[DFT-r2SCAN] K2LaTa5O15 (space group P4/mbm): electron mass m* in the basal (ab) plane = 2.5 m_0, c-axis electron effective mass = 0.42 m_0
[DFT-r2SCAN] Tl2BeSnF6 (space group P1, no. 1): m_e* at 12° from a = 0.65 m_0, electron effective mass at 19° from [01−1] = 1.2 m_0, electron effective mass at 16° from [011] = 3.4 m_0
[DFT-r2SCAN] EuY2TaO7 (space group Cmcm, no. 63): a-axis electron effective mass = 13 m_0, b-axis electron effective mass = 34 m_0
[r²SCAN+rVV10] C13H13NOS (space group Pc, no. 7): b-axis electron effective mass = 0.95 m_0, electron mass 2° off the c-axis = 3.6 m_0, m_n* at 2° to the bc-plane normal = 38 m_0
[r²SCAN+rVV10] TiP2H8Br6 (space group P-3m1): electron mass m* in the basal (ab) plane = 3.9 m_0, c-axis electron effective mass = 11 m_0
[r²SCAN+rVV10] C2H6N2O (space group P2_12_12_1, no. 19): c-axis electron effective mass = 7.9 m_0, a-axis electron effective mass = 15 m_0, b-axis electron effective mass = 16 m_0
[r²SCAN+rVV10] TlNpS2F (space group P21/m): b-axis electron effective mass = 3.3 m_0, c-axis electron effective mass = 24 m_0
[r²SCAN+U] Tl2MnCrF6 (space group I4/mmm, no. 139): electron mass m* in the basal (ab) plane = 0.40 m_0, c-axis electron effective mass = 0.77 m_0
[r²SCAN+rVV10] Sc2Se3 (space group P2_1/m, no. 11): b-axis electron effective mass = 0.63 m_0, a-axis electron effective mass = 0.64 m_0, effective electron mass along c* = 8.7 m_0
[DFT-r2SCAN] Mg2InAlF8 (space group C2/m): b-axis electron effective mass = 0.64 m_0, m_e* at 10° from a = 1.0 m_0, electron effective mass in a direction tilted 10 degrees from the perpendicular to the ab plane = 2.1 m_0
[r²SCAN+rVV10] C19H16ClRh (space group C2): electron effective mass in a direction tilted 17 degrees from the perpendicular to the ab plane = 6.7 m_0, b-axis electron effective mass = 34 m_0, m_e* at 17° from a = 35 m_0
[r²SCAN+rVV10] CaIn2Se4 (space group Cccm, no. 66): a-axis electron effective mass = 0.22 m_0, c-axis electron effective mass = 0.85 m_0, b-axis electron effective mass = 5.7 m_0
[r²SCAN+rVV10] Li4SmY3Te8 (space group R-3m, no. 166): electron mass m* in the basal (ab) plane = 0.39 m_0, c-axis electron effective mass = 0.51 m_0
[r²SCAN+rVV10] C6H18Cl2N6Pt (space group P2_1/c, no. 14): b-axis electron effective mass = 11 m_0, m_n* at 6° to the bc-plane normal = 12 m_0, electron mass 6° off the c-axis = 22 m_0
[r²SCAN+rVV10] Pt3TeS8 (space group R-3m): electron mass m* in the basal (ab) plane = 0.43 m_0, c-axis electron effective mass = 0.58 m_0
[DFT-r2SCAN] TlClO4 (space group Pnma, no. 62): c-axis electron effective mass = 0.61 m_0, a-axis electron effective mass = 0.79 m_0, b-axis electron effective mass = 0.85 m_0